Computed values

Calculations on the reaction RuH2(PF3)* → RuH2* + PF3* on Al-terminated RuAl(100) with RPBE//rev-vdW-DF2 (remark: this method puts whole depositions too far uphill; an adsorbate has partly split) yield a reaction energy with each species adsorbed separately of 0.39 eV.

With r2SCAN+rVV10, we obtain for a tetragonal (P42/nmc) HfO<sub>2</sub> supercell with 6.25 Sr atoms per 100 cation sites and 3.12 compensating vacancies per 100 O sites, with the dopants filling consecutive cation planes stacked along [001] of the polar phase (stress-free, Hf30Sr2O62 cell) (remark: the tetragonal cell is distorted, and is tetragonal only on average) a mean net Bader charge of Sr of 1.61 e, a mean net Bader charge of Hf of 2.73 e and a mean net Bader charge of O of -1.37 e.

With ωB97X-D3(BJ), we obtain for the ligand redistribution RhCl(CO)<sub>2</sub>(g) + Al(C<sub>2</sub>H<sub>5</sub>)<sub>3</sub>(g) → Rh(C<sub>2</sub>H<sub>5</sub>)(CO)<sub>2</sub>(g) + Al(C<sub>2</sub>H<sub>5</sub>)<sub>2</sub>Cl(g) a Rh-C distance (new bond, first product) of 2.05 Å, a MBO(Rh–C) for the new bond in the first product of 0.75, a q<sub>Hirshfeld</sub>(Rh) in product 1 of 0.14 e, a newly formed Al–Cl bond distance in product 2 of 2.11 Å, a Mayer bond order of the second product's new aluminum–chlorine bond of 1.14 and a Hirshfeld charge of the aluminum atom in the second product of 0.56 e.

Calculations on an added F atom (bonded to 1 Ti at 1.92 Å and 1 Hf at 2.61 Å with an angle of 129°; 1.9 Å into the amorphous HfO2 from the electrode's outer plane) at F on O's site (1.9 Å into the amorphous HfO2 from the electrode's outer plane) in a stack of TiN(001)/a-HfO<sub>2</sub>/TiN(001) MIM structure with 5.2 added oxygen atoms per nm² with PBEsol ΔSCF on r2SCAN geometries (remark: atoms' shifts narrowly missed their lab check; one small model of the interface; the stack has a lower, rebuilt form; the oxide's binding energies are probably too high) yield a Fermi-level-referenced F 1s binding energy (calibrated with one measured line) of 683.96 eV.

With transition-state theory on optB88-vdW//r2SCAN+rVV10 (no better than guessing on published processes), we obtain for the initial uptake of methoxo(methyl)bis(methylcyclopentadienyl)hafnium after the inhibitor acetylacetone (enol) (100 Pa; a layer with a one-molecule gap in each cell wherever it stays) on bare Cu(111) vs. a-SiO<sub>2</sub> (4.1 OH/nm²) (precursor at 10 Pa) (remark: r2SCAN+rVV10 missed its lab check on sticking probabilities; first steps on ideal surfaces, not a film's selectivity; one patch of a glass that a learned potential made; the limits are for a further step that takes 1 s or no time; the reference surface relaxed to a lower form; the slab has a lower form; this approach missed its lab check on selectivity; uptake on Cu(111) is rough) a lower bound on log10 of the ratio of uptake rates, Cu(111) to SiO<sub>2</sub>, at 150 °C of -10.3, a lower bound on log10 of the ratio of uptake rates, Cu(111) to SiO<sub>2</sub>, at 250 °C of -9.7, a lower bound on log10 of the ratio of uptake rates, Cu(111) to SiO<sub>2</sub>, at 350 °C of -9.2, an upper estimate of log10 of the uptake rate on Cu(111) relative to SiO<sub>2</sub> at 150 °C of -2.1, an upper estimate of log10 of the uptake rate on Cu(111) relative to SiO<sub>2</sub> at 250 °C of -3.1 and an upper estimate of log10 of the uptake rate on Cu(111) relative to SiO<sub>2</sub> at 350 °C of -3.6.

With ωB97M(2)//PBE0-D3(BJ), we obtain for the gas-phase reaction Sc(Me-amd)Cp2 → ScHCp2 + CH3NC(CH3)NCH2 (Me-amd: N,N'-dimethylacetamidinate) (remark: not checked against measurements) a ΔH<sub>rxn</sub> at 298 K of 332.7 kJ mol⁻¹.

With transition-state theory on HSE06-D3(BJ)//r2SCAN+rVV10, we obtain for the reaction GeH4(g) + Cl* → H* + GeH3Cl(g) (exchange with a surface group; the two bonds swap partners) at a surface Si atom on chlorine-passivated silicon (001) 2×1 surface with one buried Ge atom just under the reaction site (2.36 nm² cell) (remark: not checked against measurements) a log10(rate/s⁻¹) per free site from the gas at 1 Torr, 400 °C of -8.2, a log10(rate/s⁻¹) per free site from the gas at 1 Torr, 600 °C of -5.5, a log10(rate/s⁻¹) per free site from the gas at 1 Torr, 800 °C of -3.9 and a log10(rate/s⁻¹) per free site from the gas at 1 Torr, 1000 °C of -2.7.

Calculations on the Si-terminated tetragonal MoSi<sub>2</sub>(112) surface with one Si atom at 4.4 Å depth replaced by Pd with rev-vdW-DF2 yield a height of Pd relative to the top atomic plane of the clean surface of -4.25 Å, a Pd off-centering distance of 0.14 Å, a Pd–Si NN distance of 2.52 Å, a Pd–Mo NN distance of 2.69 Å, a q<sub>Bader</sub>(Pd) of -0.70 e and a maximum host-atom displacement Δr<sub>max</sub> of 0.20 Å.

Calculations on the gas-phase reaction SnMe3(OEt) → SnHMe3 + MeCHO with ωB97M-V//PBE0-D3(BJ) (remark: not checked against measurements) yield a heat of reaction at 298 K (ΔH, negative if exothermic) of 92.8 kJ mol⁻¹, a reaction free energy at 298 K and 1 bar of 46 kJ mol⁻¹, a reaction free energy at 500 K and 1 bar of 11 kJ mol⁻¹ and a reaction free energy at 700 K and 1 bar of -24 kJ mol⁻¹.

Calculations on the reaction CH3CO* → CH3C* + O* on Ni/Si-terminated NiSi(111) with optB88-vdW//rev-vdW-DF2 (remark: not checked against measurements) yield a reaction energy with each species adsorbed separately of -0.78 eV.

Calculations on Bi<sub>Ga</sub> in CuAu-ordered Ga<sub>0.5</sub>Al<sub>0.5</sub>As (an ordered alloy) with r2SCAN with HSE06 band edges yield a lower limit of the stable charge states of 0.00 e.

Calculations on O(ads) on Mo(110) with an existing (CH<sub>3</sub>)<sub>3</sub>CN coverage of 2.9 nm⁻² (1.75 nm² cell) with rev-vdW-DF2 (remark: this method missed its lab check on clean surfaces; the clean surface's cell may differ in width) yield a shift in adsorption energy vs. the clean surface (positive if weaker) of -0.09 eV.

With HSE06, we obtain for O interstitial in low-density amorphous InGaZnO<sub>4</sub> (4.75 g/cm³) (at a site where it rests at charge 0 as a peroxide ion, with O bonded to Ga at 1.90 Å, In at 2.28 Å, and O bonded to Zn at 2.15 Å, In at 2.25 Å, In at 2.26 Å, Fermi level at the conduction band minimum, against ½O2) (remark: a learned potential made the glass; not checked against measurements, and a related check on crystals missed; one site in one model) a formation energy at charge 0 of 0.88 eV.

With PW6B95-D3(BJ)//ωB97X-D3(BJ), we obtain for the gas-phase protolysis Mo(CH2CHCH2)Cp(CO)2 + HCOOH → Mo(CH2CHCH2)(HCOO)(CO)2 + CpH (remark: the same calculation in ωB97M-V missed its lab check on activation energies; part of the path wasn't followed, so the barrier may be higher) an enthalpy of activation at 298 K (singlet pathway, from separated reactants) of 149.5 kJ mol⁻¹.

Calculations on B3-type AlN with cation-site occupancies of 8.33% Ca and 8.33% Ti (stress-free, one quasi-random Al40Ca4Ti4N48 cell) with PBEsol (remark: not checked against measurements) yield an energy relative to the wurtzite phase of 47.8 meV per formula unit.

With r2SCAN+rVV10, we obtain for CF<sub>2</sub> on clean Pd(111) (coverage 0.95 per nm², intact) a minimum C-Pd distance between adsorbate C and surface Pd of 2.00 Å and a largest Δr(C–F) upon adsorption of 0.040 Å.

Calculations on the reaction NH3* + Cl* → NH2* + HCl* on Al-terminated θ-CuAl2(001) with r2SCAN+rVV10//rev-vdW-DF2 (remark: not checked against measurements) yield a reaction energy with each species adsorbed separately of 0.93 eV.

Calculations on gaseous Zn(CF3)⁺ (singlet, cation of: (trifluoromethyl)zinc) with ωB97X-D3(BJ) yield a Zn partial atomic charge (Hirshfeld) of 0.87 e and a trifluoromethyl group charge (Hirshfeld) of 0.13 e.

Calculations on HF-assisted hydrolysis of the Si–F bond in Si(OSiH<sub>3</sub>)(OH)<sub>2</sub>–F (a cluster model of fluorinated SiO<sub>2</sub>) in aqueous solution (3 further explicit waters, etchant at 1 mol/L, associative path) with LC-ωPBE-D3(BJ)/SMD//B3LYP-D4 (remark: this method missed its lab check; the change with temperature is unreliable) yield a log10(k<sub>Eyring</sub>/s⁻¹) per bond at 80 °C with 1 mol/L etchant of -0.2.

Calculations on a shorted capacitor of wurtzite Al0.67Sc0.33N (0001) between Pt(111) electrodes (8 cation planes thick, ordered alloy with zigzag chains of the rarer cation, fcc Pt strained to fit the film, abrupt single-domain model, with 1/3 N removed and 1/3 O added for each outermost cation at its top interface, polarized toward the top interface) with r2SCAN+rVV10 (remark: not checked against measurements) yield an out-of-plane internal field E<sub>int</sub> in the film (positive if parallel to the polarization) of -1.9 MV/cm.

Calculations on the gas-phase reaction [GaMeCl2]2 → 2 GaMeCl2 with a collision-limit estimate on CCSD(T)//PBE0-D3(BJ) (remark: not checked against measurements) yield an upper-bound log10 k(p→∞) at 200 °C, with k in s⁻¹ of 8.1, an upper-bound log10 k(p→∞) at 300 °C, with k in s⁻¹ of 10.0 and an upper-bound log10 k(p→∞) at 400 °C, with k in s⁻¹ of 11.3.

With B2GP-PLYP-D3(BJ)//ωB97X-D3(BJ), we obtain for the Au⁺ + Cl⁻ ion-pair channel in gas-phase electron–AuCl collisions (remark: not checked against measurements) a thermochemical reaction threshold ΔE(0 K) of 8.56 eV.

With PBEsol at r2SCAN's lattice, we obtain for the (C<sub>Al</sub> + Ga<sub>Al</sub>) complex in alpha-alumina (charge +1, C1 symmetry, local vibrational mode: the 3rd highest of 3, mostly of atoms other than the defect's C) (remark: its lab check passed, but had no case like this) a harm. freq. of 1034 cm-1.

With scalar-relativistic MP2, we obtain for the Zn–Sn pair (neutral atoms, isolated) (lowest electronic state found, classical scattering by the repulsive part of the potential, by centre-of-mass energy) (remark: not checked against measurements) a diffusion cross-section Q⁽¹⁾ at E = 100 eV of 4.42 Å² and a diffusion cross-section Q⁽¹⁾ at E = 300 eV of 2.86 Å².